According to r2SCAN+rVV10, a surface O atom (bonded to 2 Si; 2.7 Å below the surface's top heavy atom; one of 16 alike) of OCH₃-terminated α-cristobalite SiO₂(101) (4.9 OCH₃/nm²) has a shortest bond length O-Si of 1.61 Å and a longest bond length O-Si of 1.62 Å.